Simulation summary

LAK on r2SCAN geometries run on amorphous-phase InGaZnO4, O atom (neighbours Ga at 1.91 Å (which has 4 O), Ga at 1.98 Å (4 O), Zn at 2.15 Å (4 O), In at 2.20 Å (5 O); 3.62 Å from the defect) at an O vacancy holding one H (charge +1; as H on metal; the missing O was bonded to 1 In, 1 Ga and 2 Zn; nearest metals Ga at 1.9 Å, Zn at 2.3 Å, Zn at 2.4 Å, In at 2.5 Å and Zn at 3.2 Å) (remark: such values missed their lab check; a learned potential made the glass) finished: C_Q(¹⁷O) = -2.80 MHz, ηQ = 0.89